DFT results

1. H-terminated Si(111) (one H per surface Si atom), reaction Si-H* + AlMe3 → Si-AlMe2* + CH4 (ligand exchange on a hydrogen-ended surface), 1.15 nm² cell: HSE06-D3(BJ)//r2SCAN+rVV10 with a CCSD(T) cluster correction (remark: not checked against measurements) activation barrier (from the adsorbed state) 1.30 eV, transition-state energy (relative to the separated reactants) 0.81 eV, reverse barrier (from the adsorbed products) 1.71 eV, overall barrier (largest rise from any state to a later one, desorption included) 1.30 eV
2. methylated amorphous SiO2 (a model of SiOCH), with 2.8 Si-CH3 and 1.4 OH per nm², reaction Hhfac → hfac* + H* (by O-H scission, opening one of the surface's Si-O bonds; Hhfac = hexafluoroacetylacetone (enol)), 1.45 nm² cell: optB88-vdW//r2SCAN+rVV10 (remark: r2SCAN+rVV10 missed its lab check on barriers; one patch of a glass that a learned potential made; the slab may have a lower form) activation barrier (from the adsorbed state) 1.68 eV, transition-state energy (relative to the separated reactants) 0.65 eV